Computed values

Q: What does PET-MAD-S 1.6 (machine-learned potential) give for a neutral Sb vacancy (6-fold site) in YPd6Sb4 (P-6m2) (33-atom cell, from the pure elements)?
A: The defect formation energy is 1.33 eV.

Task: estimate the PBEsol result for a zirconium atom occupying a hafnium lattice site (ZrHf) in Hf4SiP (P4/mcc, no. 124) (1 of 16 replaced).
Answer: substitution energy -0.10 eV

Task: estimate the r2SCAN-L result for the (11-20) surface of Na4AgI5 (R-3m) (8.9 Å film).
Answer: electron affinity 2.33 eV

Task: estimate the r²SCAN result for the Ru-Pt-Ga compound Ru3PtGa4 (R-3m, no. 166).
Answer: lattice constant a 4.255 Å and lattice constant c 20.93 Å